First-principles data

Lu2C (P-3m1) / rMS-RPBEl / mean density of states in a window of roughly ±0.2 eV centred on EF: 0.728 states/eV per atom / ⟨vF⟩: 2.426 10⁵ m/s
Co2NiRuAl4 (Pmm2) / optB88-vdW / mean density of states in a window of roughly ±0.2 eV centred on EF: 0.363 states/eV per atom / spin polarisation near the Fermi level: 7.84 % / maximum spin magnetic moment on a single atom: 0.206 Bohr magnetons
Sr3BiO6 (R-3) / BLYP / mean density of states in a window of roughly ±0.2 eV centred on EF: 1.332 states/eV per atom
Mn2SbBi (R-3m) / optB88-vdW / mean density of states in a window of roughly ±0.2 eV centred on EF: 0.509 states/eV per atom / ⟨vF⟩: 5.904 10⁵ m/s / spin polarisation near the Fermi level: 5.34 % / maximum spin magnetic moment on a single atom: 3.793 Bohr magnetons
Zr2FeSi2 (C2/m), -1% strain applied along the [001] axis / r²SCAN / mean density of states in a window of roughly ±0.2 eV centred on EF: 0.470 states/eV per atom / elastic strain energy: 1.218 meV/atom / uniaxial stress (+ tensile, − compressive): -2.562 GPa
BaPdS2O (Cmcm) / vdW-DF3-opt2 / mean density of states in a window of roughly ±0.2 eV centred on EF: 0.488 states/eV per atom
Hf3Al (Pm-3n) / LDA / mean density of states in a window of roughly ±0.2 eV centred on EF: 0.985 states/eV per atom
PdO2F5 (P1), at 0.5 gigapascals / optB88-vdW / mean density of states in a window of roughly ±0.2 eV centred on EF: 0.681 states/eV per atom